DFT results

[LDA] ZrAuGa (space group P6₃/mmc): enthalpy of formation = -0.66 eV atom⁻¹
[PBEsol] CeAuSbBi (space group Pmm2): enthalpy of formation = -0.63 eV atom⁻¹
[HSE06] MgZnSe2 (space group P-421m), 2 + 2 superlattice: enthalpy of formation = -1.10 eV atom⁻¹
[HSE06] ZnSiP2 (space group R3m) (remark: doubtful: it includes the strain energy of another functional's geometry): enthalpy of formation = -0.23 eV atom⁻¹; vs lab value: ZnSiP2 (I-42d): formation enthalpy = -123.9 kJ/mol
[r2SCAN] TaTeSe₃ (space group Ama2) (remark: doubtful: it includes the strain energy of another functional's geometry): enthalpy of formation = -0.48 eV atom⁻¹
[AM05] ScHfRuCo (space group P4mm) (remark: doubtful: it includes the strain energy of another functional's geometry): enthalpy of formation = -0.52 eV atom⁻¹
[PBEsol] CsNaZn2As2 (space group P4mm): enthalpy of formation = -0.39 eV atom⁻¹
[TM] Mo₄Co₂CuNi (space group Pmm2), 1:1 superlattice (remark: doubtful: it includes the strain energy of another functional's geometry): enthalpy of formation = 0.09 eV atom⁻¹
[r2SCAN] Fe₃Pd₂Pt₂Ni (space group I4mm), 1:1 superlattice: enthalpy of formation = -0.22 eV atom⁻¹
[r2SCAN] AlSiP (space group P3m1): enthalpy of formation = -0.44 eV atom⁻¹
[r2SCAN] Li₂Au₂SeS (space group C2/m), 2:2 superlattice: enthalpy of formation = -0.74 eV atom⁻¹
[PBEsol] HfScRu (space group Pmma), 2:2 superlattice: enthalpy of formation = -0.44 eV atom⁻¹